Computed values

formula, space group, system, method, result
diamond cubic Si, Fd-3m, "In on Si's site next to N on Si's site, charge 0, C3v symmetry", PBEsol at r2SCAN's lattice, "⟨d(N–Si)⟩ (defect N, 3 neighbors, 64-site cell, 1 k-point) 1.920 angstrom"
4H-silicon carbide, -, "nitrogen replacing carbon next to the carbon vacancy (N_C–V_C), 4H polytype, charge -1, Cs symmetry", r2SCAN meta-GGA, average distance between the defect N atom and 3 neighboring Si atoms 1.796 angstrom; total spin magnetic moment 0 Bohr magnetons
β-Si3N4, P63/m, "interstitial N, charge -3, C3h symmetry", HSE06 at r2SCAN's lattice, average distance between the defect N atom and 3 neighboring Si atoms 1.739 angstrom